First-principles data

We ran transition-state theory on rev-vdW-DF2//r2SCAN+rVV10 on the reaction SiH3Cl(g) → SiH3* + Cl* (dissociative adsorption; SiH3 goes to the Ge rest atom and Cl to the Ge adatom) at an adatom and the nearest rest atom (bare Ge and bare Ge) on clean Ge(111)-2×2 with adatoms (1.66 nm² cell) (remark: r2SCAN+rVV10 missed its lab check on barriers) and found that its lg(r/s⁻¹) per free surface site, gas → TS, 1 Torr, 300 °C is 0.1, its lg(r/s⁻¹) per free surface site, gas → TS, 1 Torr, 400 °C is 0.3, its lg(r/s⁻¹) per free surface site, gas → TS, 1 Torr, 500 °C is 0.5, its base-10 logarithm of the rate constant (s⁻¹) at 300 °C, with the adsorbed state as the initial state is 7.4, its base-10 logarithm of the rate constant (s⁻¹) at 400 °C, with the adsorbed state as the initial state is 7.9 and its base-10 logarithm of the rate constant (s⁻¹) at 500 °C, with the adsorbed state as the initial state is 8.3. We ran transition-state theory on HSE06-D3(BJ)//r2SCAN+rVV10 on the reaction N-SiH(NMe2)2* + N → N-SiH(NMe2)(NMeCH2)* + NH (hydrogen abstraction by a radical; following N-H* + SiH(NMe2)3 → N-SiH(NMe2)2* + HNMe2; the grafted Si is bonded to one NH of the surface) on β-Si3N4(0001) with 6.0 NH2 and 6.0 NH per nm² (1.50 nm² cell) (remark: not checked against measurements) and found that its log_10 r for barrier crossing from the gas phase (r in s⁻¹ per unoccupied site, p = 1 Torr, T = 100 °C) is 1.0, its log_10 r for barrier crossing from the gas phase (r in s⁻¹ per unoccupied site, p = 1 Torr, T = 200 °C) is 1.8, its log_10 r for barrier crossing from the gas phase (r in s⁻¹ per unoccupied site, p = 1 Torr, T = 300 °C) is 2.3 and its log_10 r for barrier crossing from the gas phase (r in s⁻¹ per unoccupied site, p = 1 Torr, T = 400 °C) is 2.7. We ran transition-state theory on r2SCAN+rVV10 on the reaction O-InEt2* + NH3 → O-InEt(NH2)* + C2H6 (co-reactant's ligand exchange; following O-H* + InEt3 → O-InEt2* + C2H6; the grafted In is bonded to one O and one OH of the surface) on low-cristobalite SiO2(101) carrying 4.9 single (Q³) SiOH groups per 100 Å² (lateral cell size 1.63 nm²) (remark: this method missed its lab check on barriers; a lower path may exist) and found that its log_10 r for barrier crossing from the gas phase (r in s⁻¹ per unoccupied site, p = 1 Torr, T = 100 °C) is -0.7, its log_10 r for barrier crossing from the gas phase (r in s⁻¹ per unoccupied site, p = 1 Torr, T = 200 °C) is 0.0, its log_10 r for barrier crossing from the gas phase (r in s⁻¹ per unoccupied site, p = 1 Torr, T = 300 °C) is 0.5, its log_10 r for barrier crossing from the gas phase (r in s⁻¹ per unoccupied site, p = 1 Torr, T = 400 °C) is 0.9, its log_10 k(100 °C) for barrier crossing by the adsorbed reactant (k in s⁻¹) is 0.0 and its log_10 k(200 °C) for barrier crossing by the adsorbed reactant (k in s⁻¹) is 2.8. When the etch step (*Si)2(*SiH)Si• + IF5(g) → (*Si)2(*SiH)SiF + IF4(g) (the dangling bond taking F from IF5) on H/Si(100)-(2×1) with H-Si-Si-H dimers (1.18 nm² slab model) is calculated with transition-state theory on r2SCAN+rVV10 (remark: this method missed its lab check on barriers; semilocal DFT tends to lower or remove radicals' barriers), the common logarithm of the rate in s⁻¹ per empty site for crossing the barrier from the gas at 1 Torr and 25 °C is 3.7, the common logarithm of the rate in s⁻¹ per empty site for crossing the barrier from the gas at 1 Torr and 250 °C is 3.1, the common logarithm of the rate in s⁻¹ per empty site for crossing the barrier from the gas at 1 Torr and 600 °C is 3.0, the log10 of the forward rate constant (s⁻¹) at 25 °C, starting from the adsorbed reactant is 10.1, the log10 of the forward rate constant (s⁻¹) at 250 °C, starting from the adsorbed reactant is 11.5 and the log10 of the forward rate constant (s⁻¹) at 600 °C, starting from the adsorbed reactant is 12.3.